## BiFeS3 (space group R3m), P = 2 GPa
PBEsol results
lattice constant a: 6.424 Å
lattice constant c: 7.982 Å
density: 6.304 g/cm³
mean distance to the nearest neighbour: 2.307 Å
shortest distance from Fe to its first shell of neighbours: 2.227 Å
longest distance from Fe to its first shell of neighbours: 2.365 Å

## HfZr4C2P3 (space group R-3m)
PBE results
energy of formation: -1.14 eV per atom

## HfSnS4, sheet, +4.5% uniaxial strain along a shortest lattice vector
LDA results
calculated smallest direct gap: 0.613 eV

## Tl2Y2S3O (space group Pm), in the unit cell of K2Y2S3O
r2SCAN results
calculated band gap: 1.68 eV

## Sr2NCl (space group R-3m), biaxial ε_∥ = +2%, (0001) plane
CHGNet 0.3.0+D3(BJ) (machine-learned potential) results
remark: without LO-TO splitting
top optical phonon: 296 cm⁻¹

## Mn2Ir5AlB2 (space group P4/mbm)
PBE results
largest spin moment on one atom: 3.810 μB

## moissanite-6H (SiC), under 12 GPa pressure, initially P63mc polymorph no. 2
GW (G0W0 from PBE) results
calculated band gap: 2.93 eV
experimental value: SiC (6H, P63mc) at ambient pressure: band gap = 3.02 eV (low temperature)

## CdBeH2F2 (space group Cmmm)
rev-vdW-DF2 results
calculated smallest direct gap: 3.306 eV

## TaHf2NbC4 (space group Pmmm)
PBEsol results
energy of formation: 0.09 eV per atom

## GaAl2Sb3 (space group Imm2), uniaxial strain ε = -2% along [010]
MACE-MPA-0 (machine-learned potential) results
volume: 29.6 Å³ per atom

## In3GaSe3S (space group P3m1)
LDA results
volume: 26.1 Å³ per atom

## ZrMo2Cr (space group P2/m)
PBE results
volume: 16.2 Å³ per atom